Computed values

crystal & symmetry & functional & remark & result & observed \\
\hline
tetragonal NbTa4Se4 & I4/m & PET-MAD-S 1.6 (machine-learned potential) & - & Hill-averaged shear modulus G_H 70.10 GPa; aggregate Young's modulus Y (VRH) 177.7 GPa; single-crystal elastic constant C11 201.7 GPa; single-crystal elastic constant C12 85.93 GPa; single-crystal elastic constant C13 89.96 GPa; single-crystal elastic constant C33 211.9 GPa & - \\
Ca2YAgSe4 & P2/m & PET-OMAD-S (machine-learned potential) & - & Hill-averaged shear modulus G_H 27.07 GPa; aggregate Young's modulus Y (VRH) 70.25 GPa; Poisson's ratio (Hill) 0.298; polycrystalline longitudinal sound velocity 4.295 km s⁻¹; isotropic aggregate V_S 2.305 km s⁻¹; Debye temperature (elastic) 265.1 K & - \\
orthorhombic ordered MoS0.5Se1.5 & Pmn21 & r2SCAN+rVV10 & - & Hill-averaged shear modulus G_H 35.68 GPa; aggregate Young's modulus Y (VRH) 86.93 GPa; Poisson's ratio (Hill) 0.218 & - \\
orthorhombic Zn2AuEuGe & Fmm2 & MACE-MPA-0 (machine-learned potential) & - & Hill-averaged shear modulus G_H 23.88 GPa; aggregate Young's modulus Y (VRH) 64.03 GPa; single-crystal elastic constant C11 90.05 GPa; single-crystal elastic constant C12 40.11 GPa; single-crystal elastic constant C13 62.63 GPa; single-crystal elastic constant C33 108.6 GPa & - \\
monoclinic Al6NP3As2 & Pm & GFN1-xTB (tight binding) & - & Hill-averaged shear modulus G_H 32.83 GPa; aggregate Young's modulus Y (VRH) 85.15 GPa; highest Γ-point phonon frequency of the simulation cell 467.2 cm-1; Poisson's ratio (Hill) 0.297; Vickers hardness (empirical model) 4.957 GPa; polycrystalline longitudinal sound velocity 6.235 km s⁻¹ & - \\
SrCaHgAs2 & Cmc21 & MACE-MPA-0 (machine-learned potential) & - & Hill-averaged shear modulus G_H 24.97 GPa; aggregate Young's modulus Y (VRH) 63.19 GPa; Poisson's ratio (Hill) 0.265; polycrystalline longitudinal sound velocity 3.657 km s⁻¹; isotropic aggregate V_S 2.067 km s⁻¹; Debye temperature (elastic) 227.7 K & - \\
CsAsS3 & Immm & DFT-r2SCAN & - & Hill-averaged shear modulus G_H 4.74 GPa; aggregate Young's modulus Y (VRH) 12.09 GPa; Poisson's ratio (Hill) 0.276; polycrystalline longitudinal sound velocity 2.218 km s⁻¹; isotropic aggregate V_S 1.234 km s⁻¹; Debye temperature (elastic) 128.3 K & - \\
hexagonal Bi2In2Ca & P63/mmc & PET-OMAD-S (machine-learned potential) & - & Hill-averaged shear modulus G_H 14.71 GPa; aggregate Young's modulus Y (VRH) 38.67 GPa; single-crystal elastic constant C11 60.95 GPa; single-crystal elastic constant C12 23.81 GPa; single-crystal elastic constant C13 23.39 GPa; single-crystal elastic constant C33 50.68 GPa & - \\
cubic dicalcium nitride hydride & Fd-3m & PET-OMAD-S (machine-learned potential) & - & Hill-averaged shear modulus G_H 28.10 GPa; aggregate Young's modulus Y (VRH) 72.37 GPa; single-crystal elastic constant C11 73.02 GPa; single-crystal elastic constant C12 48.68 GPa; single-crystal elastic constant C44 48.67 GPa; Poisson's ratio (Hill) 0.288 & - \\
hexagonal PdScP & P-62m & PET-OMAD-S (machine-learned potential) & - & Hill-averaged shear modulus G_H 70.19 GPa; aggregate Young's modulus Y (VRH) 179.7 GPa; single-crystal elastic constant C11 224.4 GPa; single-crystal elastic constant C12 91.28 GPa; single-crystal elastic constant C13 91.22 GPa; single-crystal elastic constant C33 228.9 GPa & - \\
wurtzite indium monoantimonide & - & DFT-r2SCAN & - & Hill-averaged shear modulus G_H 21.81 GPa; aggregate Young's modulus Y (VRH) 55.89 GPa; single-crystal elastic constant C11 74.70 GPa; single-crystal elastic constant C12 31.00 GPa; single-crystal elastic constant C13 21.23 GPa; single-crystal elastic constant C33 87.57 GPa & InSb (F-43m): shear modulus = 23 GPa (isotropic average); InSb (zincblende, F-43m): Young's modulus = 61.9 GPa (isotropic polycrystal average) \\
monoclinic ordered ZnS0.25Te0.75 & Cm & DFT-PBEsol & - & Hill-averaged shear modulus G_H 25.93 GPa; aggregate Young's modulus Y (VRH) 67.24 GPa; Poisson's ratio (Hill) 0.296 & - \\
Ga4SnSb2Te & Fmm2 & DFT-PBEsol & - & Hill-averaged shear modulus G_H 26.41 GPa; aggregate Young's modulus Y (VRH) 66.59 GPa; Poisson's ratio (Hill) 0.261; polycrystalline longitudinal sound velocity 3.856 km s⁻¹; isotropic aggregate V_S 2.194 km s⁻¹; Debye temperature (elastic) 236.1 K & - \\
monoclinic Zn2GeSi2O8 & C2/m & rigid-ion Morse (force field) & doubtful: it relaxed to a cell whose proportions differ from the given one's by over 8% & Hill-averaged shear modulus G_H 86.21 GPa; aggregate Young's modulus Y (VRH) 215.5 GPa; Poisson's ratio (Hill) 0.250; polycrystalline longitudinal sound velocity 7.314 km s⁻¹; isotropic aggregate V_S 4.225 km s⁻¹; Debye temperature (elastic) 642.8 K & - \\
monoclinic NbAlBaO5 & C2/c & SevenNet-0 (machine-learned potential) & - & Hill-averaged shear modulus G_H 51.43 GPa; aggregate Young's modulus Y (VRH) 134.8 GPa; highest Γ-point phonon frequency of the simulation cell 846.0 cm-1; Poisson's ratio (Hill) 0.310; polycrystalline longitudinal sound velocity 6.255 km s⁻¹; isotropic aggregate V_S 3.283 km s⁻¹ & - \\
cubic InCuCoNb & F-43m & MACE-MPA-0 (machine-learned potential) & - & Hill-averaged shear modulus G_H 54.75 GPa; aggregate Young's modulus Y (VRH) 148.5 GPa; single-crystal elastic constant C11 211.5 GPa; single-crystal elastic constant C12 151.9 GPa; single-crystal elastic constant C44 82.23 GPa; Poisson's ratio (Hill) 0.356 & - \\
Zn7S2Te5 & R3m & SevenNet-l3i5 (machine-learned potential) & - & Hill-averaged shear modulus G_H 19.92 GPa; aggregate Young's modulus Y (VRH) 52.63 GPa; single-crystal elastic constant C11 80.45 GPa; single-crystal elastic constant C12 37.08 GPa; single-crystal elastic constant C13 29.36 GPa; single-crystal elastic constant C33 88.40 GPa & - \\
orthorhombic SnSr4SiO8 & F222 & DFT-PBEsol & - & Hill-averaged shear modulus G_H 28.74 GPa; aggregate Young's modulus Y (VRH) 77.21 GPa; highest Γ-point phonon frequency of the simulation cell 847.5 cm-1; ΔH_mix relative to Sr2SiO4 (Fddd) and Sr2SnO4 (Fddd) 22.40 meV per atom; Poisson's ratio (Hill) 0.344; polycrystalline longitudinal sound velocity 5.145 km s⁻¹ & - \\
tetragonal GeSc2Te4 & I-4 & PET-MAD-S 1.6 (machine-learned potential) & - & Hill-averaged shear modulus G_H 5.06 GPa; aggregate Young's modulus Y (VRH) 13.96 GPa; single-crystal elastic constant C11 25.26 GPa; single-crystal elastic constant C12 17.37 GPa; single-crystal elastic constant C13 16.50 GPa; single-crystal elastic constant C33 24.15 GPa & - \\
rhombohedral Zn2PdMg4 & R-3m & PET-OMat-S (machine-learned potential) & - & Hill-averaged shear modulus G_H 24.36 GPa; aggregate Young's modulus Y (VRH) 63.07 GPa; single-crystal elastic constant C11 91.07 GPa; single-crystal elastic constant C12 47.37 GPa; single-crystal elastic constant C13 22.28 GPa; single-crystal elastic constant C33 95.60 GPa & - \\
orthorhombic Ga6In2As3PSb4 & Fmm2 & PET-OMat-S (machine-learned potential) & - & Hill-averaged shear modulus G_H 29.03 GPa; aggregate Young's modulus Y (VRH) 72.70 GPa; highest Γ-point phonon frequency of the simulation cell 294.8 cm-1; ΔH_mix relative to InGa3P2Sb2 (P-4m2) and InGa3As2Sb2 (P-4m2) 0.447 meV per atom; Poisson's ratio (Hill) 0.252; Vickers hardness (empirical model) 4.383 GPa & - \\
MgZr3Ir2NiGa2 & Amm2 & SevenNet-0 (machine-learned potential) & - & Hill-averaged shear modulus G_H 21.46 GPa; aggregate Young's modulus Y (VRH) 60.75 GPa; highest Γ-point phonon frequency of the simulation cell 269.3 cm-1; Poisson's ratio (Hill) 0.415; polycrystalline longitudinal sound velocity 3.995 km s⁻¹; isotropic aggregate V_S 1.519 km s⁻¹ & - \\
rhombohedral Al4AgCo2 & R3m & PET-OMat-S (machine-learned potential) & - & Hill-averaged shear modulus G_H 46.68 GPa; aggregate Young's modulus Y (VRH) 122.2 GPa; single-crystal elastic constant C11 168.3 GPa; single-crystal elastic constant C12 84.48 GPa; single-crystal elastic constant C13 63.05 GPa; single-crystal elastic constant C33 200.6 GPa & - \\
AlInN2 & Cmmm & vdW-DF-cx & - & Hill-averaged shear modulus G_H 59.95 GPa; aggregate Young's modulus Y (VRH) 157.8 GPa; Poisson's ratio (Hill) 0.316; Vickers hardness (empirical model) 9.052 GPa; polycrystalline longitudinal sound velocity 6.574 km s⁻¹; isotropic aggregate V_S 3.410 km s⁻¹ & - \\